DFT results

crystal	space group	system	functional	λ
monoclinic Zr8C3O2	C2/m, monoclinic	-	linear response in r2SCAN	0.52
hexagonal Sc2Ni12P7	P-6, hexagonal	-	linear response in r2SCAN	0.37
orthorhombic Ca3Al2GeAs	Imm2, orthorhombic	spin-orbit: if heavy	linear response in r2SCAN	0.81
tetragonal NbPt6Ga	P4/mmm, tetragonal	-	linear response in r2SCAN	0.14